Computed values

ZrNbB2 in Amm2; DFT (r2SCAN); energy of formation -0.79 eV per atom
cubic Cr in No. 229, no spin; DFT (r2SCAN); energy of formation 0.26 eV per atom
monoclinic SrCu<sub>2</sub>Sn<sub>2</sub> in No. 12; DFT (r2SCAN); energy of formation -0.38 eV per atom
orthorhombic PbSnS<sub>2</sub> in No. 26; r2SCAN+rVV10; energy of formation -0.60 eV per atom